First-principles data

| formula | symmetry | functional | bulk modulus [GPa] |
|---|---|---|---|
| TlLi2PBr6 | R-3, #148 | DFT (PBEsol) | 16 |